Simulation summary

amorphous InGaZnO4, Ga atom (bonded to 4 O at 1.84 to 1.87 Å) (the highest in coupling of 3 such), defect-free, quenched sample 8 by r²SCAN with semicore states (remark: such values missed their lab check; a learned potential made the glass) → quadrupole coupling C_Q of ⁷¹Ga 12.2 MHz